First-principles data

| crystal | symmetry | system | theory | remark | result |
|---|---|---|---|---|---|
| ZrP2O6F2 | P-3 | neutral vacancy on the F sublattice, 33-atom supercell | HSE06+D3(BJ) | doubtful | net μ_spin per cell 1 μ_B |
| MoVTe4 | P-3m1 | neutral vacancy on the Te sublattice (site 4 of 4), 36-atom supercell | rVV10 | doubtful: the moment doesn't fit the electron count, so bands are partly filled on this k-mesh | net μ_spin per cell 7.868 μ_B; largest single-site spin moment (m_max) 1.022 μ_B |
| triclinic BiTaO4 | - | C-on-O substitution (site 2 of 8), dopant: C, 3.12% | DFT (PBEsol) | - | net μ_spin per cell 2 μ_B |
| γ-Ni2SiO4 | - | H-on-O substitution, dopant: H, 3.12% | DFT (r2SCAN) | - | net μ_spin per cell 31 μ_B; largest single-site spin moment (m_max) 1.687 μ_B |
| Ta2VO6 | P42/mnm | Nb substituting for V, 1 in 4 | DFT (r2SCAN) | not the ground state | net μ_spin per cell 8 μ_B; largest single-site spin moment (m_max) 2.221 μ_B |
| NaGaAs | C2/m | neutral vacancy on the Ga sublattice, 36-atom supercell | DFT (r2SCAN) | doubtful | net μ_spin per cell 0.500 μ_B; largest single-site spin moment (m_max) 0.101 μ_B |
| InAl3P3Sb | R3m | Zn-on-Al substitution (next to 4 P), 1-in-12 replacement | rVV10 | doubtful: the moment doesn't fit the electron count, so bands are partly filled on this k-mesh | net μ_spin per cell 0.554 μ_B; largest single-site spin moment (m_max) 0.061 μ_B |
| LaTaO4 | Cmc21 | Ir substituting for Ta, 1 in 4 | AM05 | - | net μ_spin per cell 1.999 μ_B; largest single-site spin moment (m_max) 1.026 μ_B |